Compound  Symmetry  Case  Method  Work function φ [eV]
NaPd2Pb  Fm-3m  (331)-oriented surface  r²SCAN+rVV10  3.34
Fe2CoNi2Pt  P4/mmm  (101)-oriented surface  r²SCAN  4.47